| Compound | Symmetry | System | Theory | Strain along the (001) plane normal [%] |
|---|---|---|---|---|
| ordered Hf$_{0.5}$Ti$_{0.5}$O$_{2}$ | I$\bar{4}$m2 | (001)-plane biaxial strain: +1.2% | DFT (PBEsol) | -1.558 |